DFT results

| compound | functional | remark | result |
|---|---|---|---|
| a-Ti0.50Si0.50/Si (contact sample 25, dopant: B_Si, plane 3, site 1, NN: 4 Si) | a tunnelling model on r2SCAN (VASP, relaxed) | - | log10(ρc [Ω·cm²]) -9.16 |
| (10-13) grain boundary in Ru, second form, with C in hole 1 and S for its roomy atom and S for its tight atom | PET-MAD (a learned potential) | - | ΔE_seg per defect -0.864 eV; grain boundary energy -0.947 J/m^2; volume expansion per unit boundary area 1.42 angstrom |
| 2-fold supercell of the (10-13) grain boundary in ruthenium containing a monovacancy at the compressed site | PET-MAD (a learned potential) | - | ΔE_seg per defect -0.114 eV; grain boundary energy 1.39 J/m^2; volume expansion per unit boundary area 0.335 angstrom |
| N diffusion along the Si¹⁺–B–Al path (B substituting for O and Al for Si³⁺) in Si(001)/SiO2 interface model B (across site 31, Si–O–Si bond angle 167°) at a strain of +8.5% | PET-MAD (a learned potential) | - | energy difference for the hop (final minus initial) -0.391 eV; Em 1.50 eV |
| Ge hopping along Ge(for Si⁴⁺)-O-Si⁴⁺ in amorphous SiO2, model G (across 21: Si-O-Si 130°) | PET-MAD (a learned potential) | - | energy difference for the hop (final minus initial) 1.46 eV; Em 1.88 eV |
| arsenic diffusion via Si⁰–Si²⁺–O at the +1.6% strained Si(110)/SiO2 interface (model A, entry 40, d(Si–Si) = 2.33 Å, ∠Si–O–Si = 145°) for charge q = +1 | PET-MAD (a learned potential) | - | energy difference for the hop (final minus initial) 0.926 eV; Em 1.98 eV |
| a-Ni0.50Si0.50/Si (contact sample 3, dopant: Sb_Si, plane 2, site 1, NN: 4 Si) | PET-MAD (a learned potential, unrelaxed) | - | segregation energy ΔE_seg vs. bulk -0.128 eV |
| substitutional S on Si site 1 (2 Ti and 3 Si neighbors) in layer 1 of the a-Ti0.50(Si,Ge)0.50/Si0.5Ge0.5 interface (sample 16) | PET-MAD (a learned potential, unrelaxed) | - | segregation energy ΔE_seg vs. bulk -1.50 eV |
| Σ5(210) grain boundary in Mo, second form, with S for its roomy atom and S for its tight atom | PET-MAD (a learned potential) | - | ΔE_seg per defect -2.94 eV; volume expansion per unit boundary area 0.748 angstrom |
| selenium interstitial at site 3 (2 Hf and 5 Si neighbours) in an amorphous Hf0.50Si0.50 contact layer on silicon (sample 4) | PET-MAD (a learned potential, unrelaxed) | - | segregation energy ΔE_seg vs. bulk 2.84 eV |
| a-Ti0.33Si0.67/Si (contact sample 1, dopant: As_Si, plane 3, site 1, NN: 4 Si) | r2SCAN (VASP, relaxed, k points: 4) | - | segregation energy ΔE_seg vs. bulk -0.662 eV; electron barrier height shift -0.462 eV; ΔV on dopant incorporation 0.822 Å3 |
| Σ5(210) Rh GB with B_i at site 1 | PET-MAD (a learned potential, grain ang: 18, relaxed ang: 12) | - | ΔE_seg per defect -1.10 eV; grain boundary energy 0.287 J/m^2; volume expansion per unit boundary area 0.545 angstrom |
| Σ3 (110) twist boundary in molybdenum with interstitial oxygen at position 1 | r²SCAN | - | ΔE_seg per defect -1.61 eV; grain boundary energy -0.521 J/m^2; volume expansion per unit boundary area 0.312 angstrom; specific resistance γR 1.157 fΩ m² |
| aluminum interstitial at site 2 (1 Mo and 5 Si neighbours) in an amorphous Mo0.33Si0.67 contact layer on silicon (sample 3) | r2SCAN (VASP, relaxed) | - | segregation energy ΔE_seg vs. bulk -0.993 eV; electron barrier height shift -0.063 eV; ΔV on dopant incorporation 0.646 Å3 |
| oxygen on a monolayer of V on Re(0001) | the mean of r2SCAN and BEEF-vdW | may be unconverged | ΔΦ at 1/4 ML -0.17 eV |
| S hopping along Si³⁺-O-Si⁴⁺ at a Si(110)/SiO2 interface, model C (across 32: Si-O-Si 155°) | PET-MAD (a learned potential) | - | energy difference for the hop (final minus initial) -0.359 eV; Em 0.408 eV |
| Mo Σ5(210) GB + B_i (site 1) + B_i (site 2) | PET-MAD (a learned potential) | - | ΔE_seg per defect -2.81 eV; grain boundary energy -2.10 J/m^2; volume expansion per unit boundary area 0.614 angstrom |
| Cu Σ5(100) twist boundary with V_Cu at the loose site and V_Cu at the tight site | LDA (SIESTA, on a learned potential's structure, single-ζ) | - | specific resistance γR 0.2218 fΩ m² |
| C hopping along Si⁰-Si³⁺-O at a Si(110)/SiO2 interface, model A (entry 62: Si-Si 2.34 Å, Si-O-Si 150°) at -3.5% strain | HSE | - | energy difference for the hop (final minus initial) 3.58 eV; Em 3.63 eV |
| S_Si impurity at film site 2 in wide sample 4 of the Si/a-Ti0.50Si0.50 interface (local coordination 5 Ti + 2 Si) | PET-MAD (a learned potential, unrelaxed) | - | segregation energy ΔE_seg vs. bulk -1.70 eV |
| sample 4 of the a-Ti0.33(Si,Ge)0.67/Si0.5Ge0.5 contact stack with As in place of Si in the amorphous layer (site 7, coordination shell of 4 Ti, 2 Ge and 2 Si) | r²SCAN | - | ΔV on dopant incorporation 2.83 Å3; residual energy after dopant removal 0.00072 eV; absolute residual volume change after dopant removal 0.16 Å3 |
| Se hopping along Si³⁺-O-Si⁴⁺ at a Si(110)/SiO2 interface, model C (across 12: Si-O-Si 136°) | PET-MAD (a learned potential) | - | energy difference for the hop (final minus initial) -0.222 eV; Em 0 eV |
| Co Σ5(210) GB with S substituting for Co at the expanded site | PET-OMATPES (a learned potential) | - | ΔE_seg per defect -1.45 eV; grain boundary energy -0.186 J/m^2; volume expansion per unit boundary area 1.75 angstrom |
| oxygen left on a one-atom-thick palladium overlayer on the (0001) face of ruthenium by an exposure of 100 L to O2 at 300 K | kinetic Monte Carlo on r2SCAN (our DFT code) | - | surface coverage of O atoms 0.00 ML |